Simulation summary

1. hydroxylated monoclinic HfO2 (-111) facet with 2.3 terminal OH and 2.3 μ-OH groups per nm², N atom (bonded to H and 2 C, and to Hf of the surface; donating an H bond to O) of intact adsorbed HNEtMe, coverage 0.76 per nm²: r2SCAN on r2SCAN+rVV10 geometries net Bader charge of the nitrogen atom in the ground state -1.24 e, final-state Bader charge of N, including the core-hole charge -1.21 e, Bader electrons gained by the adsorbate upon core-hole creation (overestimates the charge transfer) 0.18
2. pristine (0001) facet of β-phase Si3N4, surface N atom (bonded to 3 Si, and to Hf of the adsorbate; level with the adsorbate-free surface's top heavy atom) beside reacted HfCp(NMe2)3 (split into C11H22HfN3 (on N and Si) and H (on N)), coverage 0.67 per nm²: r2SCAN on r2SCAN+rVV10 geometries (remark: the surface is metastable, as it has a lower form; other products may be lower) net Bader charge of the nitrogen atom in the ground state -2.25 e, final-state Bader charge of N, including the core-hole charge -1.72 e
3. wurtzite GaN in P6_3mc, No. 186, Pb_Ga defect, charge +1, atom: N with 3 Ga at 1.96 Å and 1 Pb at 2.14 Å, 2.1 Å from the defect: r²SCAN net Bader charge on N in the ground state -1.50 e, shift in the QTAIM atomic charge of N from its value in the defect-free crystal 0.11 e
4. bare AlN(10-10), surface N atom (bonded to 3 Al, and to Zr of the adsorbate; 0.2 Å above the adsorbate-free surface's top heavy atom) beside reacted ZrCp(NMe2)3 (split into C9H17N2Zr (on Al and N) and C2H6N (on Al)), coverage 0.59 per nm²: r2SCAN on r2SCAN+rVV10 geometries (remark: other products may be lower) net Bader charge of the nitrogen atom in the ground state -2.21 e, final-state Bader charge of N, including the core-hole charge -1.69 e